DFT results

When a molybdenum(110) coating on brookite-type titanium dioxide (110) is calculated with r2SCAN+rVV10 (remark: this method failed a lab check: a work of adhesion's change between two substrates), the ideal work of separation (W<sub>sep</sub>) is 2.57 J m-2, the effective work of adhesion min(W<sub>sep</sub>, 2γ_metal) is 2.57 J m-2 and the contact angle θ is 104 degrees.
When monoclinic lanthanum oxyorthosilicate (10-1) on top of cubic silicon(100) is calculated with r2SCAN+rVV10, the separation work is 1.07 J m-2, the shortest interatomic distance across the interface is 1.72 angstrom and the interface dipole potential is -1.73 eV.
When Cmcm BaPd(010) on P-4m2 AlInP2(100) [zincblende (110)] is calculated with r2SCAN+rVV10 (remark: this method failed a lab check: work of separation), the separation work is 1.11 J m-2.
When cubic potassium oxide (110) on top of tetragonal tin dioxide (110) is calculated with r2SCAN+rVV10, the separation work is 1.65 J m-2, the shortest interatomic distance across the interface is 1.94 angstrom and the interface dipole potential is -3.42 eV.
We ran r2SCAN+rVV10 on scheelite-type SrZnF<sub>4</sub>(001) on top of orthorhombic bismuth sulfide (100) and found that its separation work is 0.363 J m-2, its shortest interatomic distance across the interface is 2.57 angstrom and its interface dipole potential is 0.284 eV.
When orthorhombic lanthanum indate (100) on top of cubic barium stannate (110) is calculated with r2SCAN+rVV10, the separation work is 2.89 J m-2, the shortest interatomic distance across the interface is 2.07 angstrom and the interface dipole potential is -0.253 eV.
We ran r2SCAN+rVV10 on tantalum nitride (10-11) [P-6m2] on top of FeB-type titanium monoboride (101) and found that its separation work is 6.15 J m-2, its shortest interatomic distance across the interface is 2.02 angstrom and its Φ(TaN) − Φ(TiB) is -0.0768 eV.
We ran r2SCAN+rVV10 on trigonal Cs<sub>2</sub>PtC<sub>2</sub>(10-10) on top of anosovite-type tantalum(V) nitride (001), fit 2 and found that its separation work is 0.811 J m-2, its shortest interatomic distance across the interface is 2.81 angstrom and its interface dipole potential is -2.91 eV.